DFT results

## interstitial Mg in organosilicate glass (SiCOH) with CH2 making up a quarter of the inter-silicon bridges, charge 0, mean over cells
DD-PBE0 on r2SCAN geometries results
remark: not checked against measurements; the glass is a bond-switching model; a lower path may be missing
barrier to migrate 10 Å from its lowest site: 2.45 eV

## dissociation of adsorbed SiHI3 into adsorbed SiI3 and adsorbed H on the Ru/Si-terminated (110) surface of CsCl-type RuSi
optB88-vdW//rev-vdW-DF2 results
remark: the same calculation in rev-vdW-DF2 missed its lab check; the path may rise further; it probably has a faster way to split; only an estimate, as no saddle converged
activation barrier from the adsorbed reactant: 0.24 eV
energy of the transition state relative to the gas-phase reactant: -0.90 eV

## suspended 8-cation-layer-thick membrane cut parallel to the (101) plane of polar orthorhombic HfO2 (Pmn2_1), indexed on a 3.4 × 5.1 × 3.8 Å cell, bare, faces named by its polarization as cut
r2SCAN+rVV10 results
remark: this method missed its lab check; the film left that phase as it relaxed, and what it became depends on the search
change from the bulk in the spacing between cation layers 7 and 8 (counted from the polarization's positive face): 0.0 %

## Pca2₁ HfO2 with 18.8% In on cation sites, compensated by vacancies on 4.69% of O sites, stress-free, one quasi-random Hf26In6O61 cell
DFT (PBEsol) results
remark: not checked against measurements
mean optical permittivity: 5.05